First-principles data

compound & case & method & remark & C_Q (e²qQ/h) of ¹⁷O [MHz] \\
\hline
amorphous InGaZnO4 & O atom (bonded to 1 Ga and 2 Zn at 1.84 to 1.92 Å), defect-free, quenched sample 3 & r2SCAN with semicore states & such values missed their lab check; a learned potential made the glass & 5.53 \\